DFT results

Crystal	Method	Remark	Result
Ti grain-boundary diffusion in fcc Rh along the Σ5 (310)[001] symmetric tilt boundary	PBEsol	the same calculation in r2SCAN missed its lab check	energy of substitutional Ti relative to the lowest-energy Ti configuration there 0.00 eV; Ti interstitial(cy) energy relative to the Ti ground-state configuration there 1.10 eV
Ti migration in bulk Cu	r²SCAN	this method missed its lab check	energy of substitutional Ti relative to the lowest-energy Ti configuration there 0.00 eV; energy of the Ti–vacancy complex on Cu sites above the most stable Ti configuration there 1.14 eV
Ti diffusion along the Σ13 (31-40)[0001] symmetric tilt grain boundary in hcp Ru	RPBE	the same calculation in r2SCAN missed its lab check	energy of substitutional Ti relative to the lowest-energy Ti configuration there 0.00 eV; energy of the Ti–vacancy complex on Ru sites above the most stable Ti configuration there 1.42 eV; Ti interstitial(cy) energy relative to the Ti ground-state configuration there 1.97 eV